[r2SCAN+rVV10//rev-vdW-DF2] CH2C(CH2)NCH adsorbed on Ni/Si-terminated NiSi(010) (axes b < a < c) (remark: the same calculation in rev-vdW-DF2 missed its lab check): energy of formation from CH4(g), NH3(g) and H2(g) = 3.95 eV
[rev-vdW-DF2] Hf(N(CH3)2)4(NH2) on Hf/N-terminated HfN(100) (remark: this method missed its lab check): formation energy w.r.t. Hf(s) + CH4(g) + NH3(g) + H2(g) = 0.80 eV
[DD-PBE0] Cl interstitial in amorphous In-Ga-Zn-O (In:Ga:Zn = 2:1:1), at a site where it rests at charge -1 as a chloride ion, with Cl bonded to Ga at 2.49 Å, In at 2.68 Å, In at 2.74 Å, In at 2.93 Å, Fermi level at the conduction band minimum, against ½Cl2 (remark: a learned potential made the glass; not checked against measurements; one site in one model; includes a lasting rearrangement of the glass): energy of formation for charge state -1 = -0.70 eV
[rev-vdW-DF2] NH2NH adsorbed on Rh(111) precovered with 9.9 CO per nm², 1.01 nm² cell (remark: this method missed its lab check on clean surfaces): E_form using NH3 gas and H2 gas as references = 0.51 eV, change in adsorption energy relative to the clean surface (positive = weaker binding) = 0.06 eV
[r2SCAN+rVV10//rev-vdW-DF2] Al(CH3)2 on η2-CuAl(001), Al/Cu termination, axes chosen so that b < c < a (remark: the same calculation in rev-vdW-DF2 missed its lab check): formation energy referenced to solid Al and gas-phase CH4 and H2 = 0.51 eV
[DFT-HSE06] substitutional zinc (Zn_Si) near the interface in an amorphous SiO2-on-InGaZnO4 stack, both layers amorphous, 1.1 Å into the amorphous SiO2 from interface 1, at a site bonded to 4 O, Fermi level at the VBM of amorphous InGaZnO4, against hcp Zn and Si (remark: one site in one model; includes a wider rearrangement of the stack; not converged with the cell's size; a hybrid's energy for a metal is a doubtful reference; not checked against measurements): formation energy for a defect charge of 0 = 7.60 eV, formation energy for a defect charge of -1 = 8.96 eV, formation energy for a defect charge of -2 = 10.19 eV
[DFT-r2SCAN] an In vacancy near the interface of HfO2 on In-terminated InAs(001), 3.5 Å into the InAs from interface 2, the lower cation-terminated (001) face of InAs against HfO2, at a site bonded to 4 As, Fermi level at the VBM of InAs, against tetragonal In (remark: one site in one model; a nearby site is lower; a lower state of another sort isn't counted; not checked against measurements): formation energy for a defect charge of -3 = 4.03 eV
[DFT-HSE06] a Ga vacancy near the interface of Si3N4 on the polar faces of Al0.25Ga0.75N, 5.8 Å into the Al0.25Ga0.75N from interface 1, the metal face, (0001), of Al0.25Ga0.75N against Si3N4, at a site bonded to 4 N, Fermi level at the VBM of Al0.25Ga0.75N, against α-Ga (remark: one site in one model; a hybrid's energy for a metal is a doubtful reference; not checked against measurements): formation energy for a defect charge of 0 = 7.84 eV, formation energy for a defect charge of -1 = 9.44 eV, formation energy for a defect charge of -2 = 11.40 eV, formation energy for a defect charge of -3 = 13.84 eV
[optB88-vdW//rev-vdW-DF2] atomic Ni adsorbed on Al/Ni-terminated NiAl(110) precovered with 4.3 Al(CH3) per nm², 0.94 nm² cell (remark: the same calculation in rev-vdW-DF2 missed its lab check on clean surfaces): formation energy relative to the Ni bulk phase = -0.53 eV, change in adsorption energy relative to the clean surface (positive = weaker binding) = -1.44 eV
[r2SCAN+rVV10//rev-vdW-DF2] SiI2N(CH3)2 adsorbed on Si-terminated HfSi(210) (axes b < c < a) (remark: the same calculation in rev-vdW-DF2 missed its lab check; some starts fell apart, so it may be short-lived): formation energy referenced to gas-phase CH4, NH3, SiH4, HI and H2 = -2.26 eV
[DFT-HSE06] interstitial Fe in the Si4O5N2/Si(001) interface region, 0.2 Å into the Si from interface 2, bonded to 1 N + 4 Si at charge +2, bonded to 1 N + 5 Si at charge -1, Fermi level at the VBM of Si, against bcc Fe (remark: one site in one model; includes a wider rearrangement of the stack; not converged with the cell's size; a hybrid's energy for a metal is a doubtful reference; not checked against measurements): formation energy for a defect charge of +2 = 2.25 eV, formation energy for a defect charge of -1 = 4.35 eV
[optB88-vdW//rev-vdW-DF2] Ti(CH2)(CH3)(ads) on the mixed Si–Ti termination of C54-TiSi2(131) (unit cell edges a < b < c) (remark: the same calculation in rev-vdW-DF2 missed its lab check): formation energy referenced to solid Ti and gas-phase CH4 and H2 = -0.05 eV
[DFT-r2SCAN] interstitial H in the Si3N4/Si(111) interface region, 0.9 Å into the amorphous Si3N4 from interface 1, bonded to 1 N at charge +1, bonded to 1 N at charge -1, Fermi level at the VBM of Si, against H2 molecules (remark: one site in one model; not checked against measurements): formation energy for a defect charge of +1 = -0.71 eV
[optB88-vdW//rev-vdW-DF2] CH3CNCH3 adsorbed on Al/Cu-terminated θ-CuAl2(101) (remark: the same calculation in rev-vdW-DF2 missed its lab check): energy of formation from CH4(g), NH3(g) and H2(g) = 2.39 eV
[optB88-vdW//rev-vdW-DF2] Al(CH3CH(CH2)CH3)Br adsorbed on Al-terminated D023-ZrAl3(110) (remark: the same calculation in rev-vdW-DF2 missed its lab check): formation energy w.r.t. Al(s) + HBr(g) + CH4(g) + H2(g) = -0.13 eV
[optB88-vdW//rev-vdW-DF2] CH2CH2I adsorbed on a (111) iridium surface already carrying 3.1 acetylacetonate groups per square nanometer, 1.61 nm² cell, acac: acetylacetonate (remark: the same calculation in rev-vdW-DF2 missed its lab check on clean surfaces; the layer rearranges into a higher form than its reference, and a lower one may exist; an adsorbed state may be short-lived; the layer has a lower arrangement that the search missed; the search may have missed a lower arrangement of the layer): energy of formation from CH4(g), HI(g) and H2(g) = 1.12 eV
[r2SCAN+rVV10//rev-vdW-DF2] adsorbed atomic H on Co/Si-terminated, (100)-oriented CoSi predosed with I to a coverage of 6.0 × 10¹⁴ atoms/cm², 1.17 nm² surface supercell (remark: the same calculation in rev-vdW-DF2 missed its lab check on clean surfaces; the slab's lower magnetic state isn't used): energy of formation from H2(g) = -0.28 eV, change in adsorption energy relative to the clean surface (positive = weaker binding) = 0.01 eV
[HSE06 (relaxed in HSE06)] interstitial fluorine in amorphous gallium zinc oxide (Ga:Zn = 5:1), site where it relaxes to a fluoride ion in charge state -1, F coordinated to two Ga atoms at 1.94 and 1.96 Å, EF at the CBM, relative to ½F2 (remark: a learned potential made the glass; not checked against measurements; one site in one model): energy of formation for charge state -1 = -3.57 eV
[RPBE//rev-vdW-DF2] SiH2I adsorbed on Si-terminated tetragonal MoSi2(112) precovered with 3.6 (Cp) per nm², 1.65 nm² cell (remark: the same calculation in rev-vdW-DF2 missed its lab check on clean surfaces; the layer rearranges into a higher form than its reference, and a lower one may exist; the search may have missed a lower arrangement of the layer): energy of formation from SiH4(g), HI(g) and H2(g) = 0.42 eV
[r2SCAN+rVV10//rev-vdW-DF2] SiH3SiH2SiH2 on Si-terminated tetragonal WSi2(112) with 18.5 preadsorbed W atoms per nm², 1.24 nm² surface supercell (remark: the same calculation in rev-vdW-DF2 missed its lab check on clean surfaces; an adsorbate has partly split; an adsorbed state may be short-lived; the layer is metastable): E_form using SiH4 gas and H2 gas as references = -6.62 eV, change in adsorption energy relative to the clean surface (positive = weaker binding) = -5.51 eV
[DFT-HSE06] O vacancy in the near-interface region of the SiO2/4H-SiC stack with polar interfaces, model 3, 3.8 Å into the amorphous SiO2 from interface 1, the Si face, (0001), of 4H-SiC against SiO2, at a site bonded to 2 Si, Fermi level at the VBM of 4H-SiC, against O2 molecules (remark: one site in one model; includes a wider rearrangement of the stack; its rebonding leaves an atom further out short of a bond; not converged with the cell's size; not checked against measurements): formation energy for a defect charge of +2 = 3.22 eV
[optB88-vdW//rev-vdW-DF2] SiHI2 adsorbed on Si-terminated IrSi(011) (axes b < a < c) precovered with 8.9 Cl per nm², 1.57 nm² cell (remark: the same calculation in rev-vdW-DF2 missed its lab check on clean surfaces): energy of formation from HI(g), SiH4(g) and H2(g) = -2.26 eV
[optB88-vdW//rev-vdW-DF2] SiH3SiHSiH3 adsorbed on Si-terminated Mo3Si(110) precovered with 8.9 Cl per nm², 1.35 nm² cell (remark: the same calculation in rev-vdW-DF2 missed its lab check on clean surfaces; the layer rearranges into a higher form than its reference, and a lower one may exist): E_form using SiH4 gas and H2 gas as references = 0.59 eV
[optB88-vdW//rev-vdW-DF2] SiClN(CH3)2 adsorbate on a Sc/Si-terminated ScSi(010) slab (bulk axes c < a < b) (remark: the same calculation in rev-vdW-DF2 missed its lab check; some starts fell apart, so it may be short-lived): formation energy referenced to gas-phase CH4, NH3, SiH4, HCl and H2 = -0.58 eV
[RPBE//rev-vdW-DF2] SiC(CH3)(NCH3)2 adsorbed on Ni(111) (remark: the same calculation in rev-vdW-DF2 missed its lab check; some starts fell apart, so it may be short-lived): formation energy w.r.t. CH4(g) + NH3(g) + SiH4(g) + H2(g) = 6.73 eV
[RPBE//rev-vdW-DF2] SiHCl2 adsorbed on Si-terminated PtSi(011) (axes b < a < c) carrying 15.8 preadsorbed Si per nm², 1.58 nm² surface supercell (remark: the same calculation in rev-vdW-DF2 missed its lab check on clean surfaces; the surface itself rearranges; the layer rearranges into a higher form than its reference, and a lower one may exist; the search may have missed a lower arrangement of the layer): energy of formation from HCl(g), SiH4(g) and H2(g) = -1.78 eV, change in adsorption energy relative to the clean surface (positive = weaker binding) = 0.13 eV
[DD-PBE0] interstitial Cl in amorphous Ga-Zn oxide (Ga:Zn = 1:5), at a site where it rests at charge -1 as a chloride ion, with Cl bonded to Zn at 2.38 Å, Zn at 2.41 Å, Zn at 2.67 Å, Fermi level at the conduction band minimum, against ½Cl2 (remark: a learned potential made the glass; not checked against measurements; one site in one model; includes a lasting rearrangement of the glass): energy of formation for charge state -1 = -2.40 eV
[DFT-r2SCAN] one F atom replacing one O atom in amorphous Ga-Zn oxide (Ga:Zn atomic ratio 2:1), O site originally coordinated by two Ga (1.82, 1.95 Å) and one Zn (1.98 Å), Fermi level at the CBM, referenced to ½F2 and ½O2 (remark: a learned potential made the glass; not checked against measurements; one site in one model; includes a lasting rearrangement of the glass): energy of formation for charge state -1 = 0.35 eV
[DD-PBE0] H_O in a-SnZnO (Sn:Zn = 1:2), mean across sites, EF at CBM, reservoirs ½O2 and ½H2 (remark: a learned potential made the glass; not checked against measurements; some of its traps are shallow in r2SCAN, and may ionise in a larger cell): energy of formation for charge state -1 = 3.85 eV
[DFT-HSE06] interstitial O in amorphous InGaZnO4, at a site where it rests at charge 0 as a peroxide ion, with O bonded to Ga at 1.85 Å, In at 2.28 Å, In at 2.29 Å, and O bonded to Zn at 1.96 Å, In at 2.22 Å, Fermi level at the conduction band minimum, against ½O2 (remark: a learned potential made the glass; not checked against measurements, and a related check on crystals missed; one site in one model; a lower form exists): energy of formation for charge state -2 = -0.75 eV
[DFT-HSE06] In_i near the a-HfO2/a-InGaZn4O7 interface, 4.4 Å into the amorphous InGaZn4O7 from interface 1, bonded to 5 O at charge +3, Fermi level at the VBM of amorphous InGaZn4O7, against tetragonal In (remark: one site in one model; includes a wider rearrangement of the stack; the defect moves or rebonds away from this site; not converged with the cell's size; a hybrid's energy for a metal is a doubtful reference; not checked against measurements): formation energy for a defect charge of +3 = -6.02 eV
[DFT-r2SCAN] interstitial H near the interface of HfO2 on GaN(0001), 2.5 Å into the GaN from interface 1, the Ga face, (0001), of GaN against HfO2, bonded to 1 N at charge +1, bonded to 3 Ga at charge -1, Fermi level at the VBM of GaN, against H2 molecules (remark: one site in one model; not checked against measurements): formation energy for a defect charge of +1 = -0.22 eV, formation energy for a defect charge of 0 = 2.89 eV, formation energy for a defect charge of -1 = 4.25 eV